## monoclinic HfO2 [P21/c], N on O's site, on the O site with 3 Hf neighbours at a mean 2.08 Å, net spin 1 μB at charge +4 and 0 μB at charge +3, in a metastable form at charge +4
DD-r2SCAN results
remark: it has rearranged away from the named sites; one charge is never the lowest (negative U); the host also self-traps holes; such values missed their lab check
vertical emission energy for radiative hole capture at charge state +3: 0.18 eV
vertical valence-band-to-defect transition energy, initial charge +4: 3.06 eV